DFT results

Calculations on a (001) slab of GaSr₂ in Pnma with r2SCAN+rVV10 yield an E_surf of 0.4 J m-2. Calculations on a (11-1) slab of Mo₂LiO₄ in Imma with r2SCAN+U+rVV10 yield an E_surf of 1.4 J m-2. Calculations on the (101) surface of Ti3Ta2C4 in C2/m with r2SCAN yield a work function Φ of 4.2 eV. Calculations on Hf₃Pb₄TeO₁₃ in R3m with HSE06 yield a clamped-ion dielectric permittivity ε(∞) of 4.81, a min ω_opt(Γ) of -51 cm⁻¹ and a highest zone-centre vibrational frequency including the LO shift of 820 cm⁻¹. Calculations on ilmenite-type SnMgO₃ with r2SCAN yield a formation energy of -2.3 eV atom⁻¹. Calculations on Pt₅LaGe₃ in Cmcm with r2SCAN yield a magnetic moment of 0.0 Bohr magnetons per atom. Calculations on In₈Si₇O₂₈As in Cm with B3LYP yield a V/N of 13 Å³/atom. With r2SCAN+U, we obtain for MnBaF₄ in Cmc2₁ a largest site-resolved magnetic moment of 4.20 Bohr magnetons, a magnetization of 0.00 T and an energy by which FM order is favored over the best competing order of -15 meV per magnetic atom. Experimentally, MnBaF4 (Cmc21) has an ordered moment of 4.8 μB (for Mn, neutron diffraction). With r2SCAN, we obtain for HgCu₂O₄ in I4₁/a a calculated direct band gap of 0.52 eV. Calculations on the (01-18) surface of CdInSbTe in R3m with band alignment (HSE06, as a correction to r2SCAN+rVV10) yield a band-edge margin for hydrogen production at pH 7 with the HSE06 hybrid functional of -0.10 eV, an OER driving force of photogenerated holes at pH 7 from HSE06 of -0.12 eV and a limiting overpotential available for splitting neutral water on the most stable crystal face at the HSE06 level of -0.12 eV. Calculations on wolframite-type MgWO4 in P2/c with r2SCAN0 yield a magnetic moment of 0.0 Bohr magnetons per atom. With r2SCAN, we obtain for LuTa3O9 in Pnma a magnetic moment of 0.0 Bohr magnetons per atom. With HSE06, we obtain for ordered CaZr₀.₅Ti₀.₅SiO₅ in P-1 a V/N of 12 Å³/atom. Calculations on RbPbI3 in Pnma with an optimally tuned hybrid (PBE-based, with a spin-orbit correction) yield a min. direct gap minus E_g (optimally tuned hybrid DFT) of 0.06 eV. Calculations on a (116) slab of Ga₅Ti₂Zr in I4/mmm with r2SCAN yield a work function Φ of 4.2 eV. With r2SCAN, we obtain for a dilute Mg impurity in Ti₂HfC₃ in Immm a Hf-site substitutional solution enthalpy of Mg of 2.43 eV, a solution energy of Mg on the Hf site at saturation of 2.43 eV and a change in supercell volume on replacing one hafnium atom with magnesium of -1.7 Å^3. With r2SCAN+U, we obtain for CoCu₂HoBa₂O₇ in Pmmm a D_calc of 7.08 g cm⁻³ and an energy relative to competing phases of 26 meV atom⁻¹. With r2SCAN, we obtain for a (101) slab of Al₂Pt₃Y in Imma (remark: on (101), S next to Al and Y, H to Pt) an energy of dissociatively adsorbed H₂S with adjacent fragments, using the r²SCAN functional of -2.27 eV. Calculations on Bi₃Pt₂Ba₃ in Cmcm with r2SCAN+rVV10 yield a shear modulus of elasticity of 22 GPa and a Young modulus of 58 GPa. Calculations on Al₄Co₂Mn in I4/mmm with r2SCAN yield a largest site-resolved magnetic moment of 3.00 Bohr magnetons, a magnetization of 0.17 T, a modulus of the electron spin polarization P(E_F) of 35 % and an energy by which FM order is favored over the best competing order of 10 meV per magnetic atom. With r2SCAN, we obtain for TaCuS₃ in Pnma a formation energy of -0.9 eV atom⁻¹. Calculations on a (10-10) slab of RuNi₃Sc₂ in P6₃/mmc with RPBE yield a RPBE-calculated hydrogen adsorption energy ΔE_H* of -0.79 eV. With r2SCAN, we obtain for rock-salt SrTe in Fm-3m a V/N of 38 Å³/atom. Calculations on a neutral vacancy on the selenium sublattice (V(Se)) in SnPtSe in P2₁3 with r2SCAN+rVV10 yield a net moment change per monovacancy (ΔM_vac) of 0.00 Bohr magnetons.